Simulation summary

HSE06 with spin-orbit coupling, on the junction's k-mesh predicts that Ge2In6O9Pt (space group Fm-3m) (donors: 40, acceptors: 10, bias: 0.3, permittivity: 13.4) has a calculated E_g of the junction material (with SOC) of 2.48 eV.